Simulation summary

Crystal; Space group; Case; Functional; Result
triclinic Ag2BGaSe4; P1, No. 1; spin polarization neglected; r2SCAN+rVV10; calculated bandgap energy 1.50 eV
TiV3O9; C2/m; -; r2SCAN+U, with HSE06's ε∞; "top of the phonon spectrum at Γ with the LO–TO correction applied 1087 cm-1; birefringence in the static limit 0.787"
MoFe2 Laves phase; P63/mmc; (10-10) surface; r2SCAN; surface energy σ 2.67 J/m2
tetragonal InZn2Zr; P4/mmm, No. 123; -; r2SCAN; "shear modulus 65 GPa; tensile modulus 161 GPa"